When Cu6InSn [P-6m2] (+1.5% biaxial strain parallel to (0001)) is calculated with GGA-PBEsol, the calculated band-gap energy is 0.00 eV.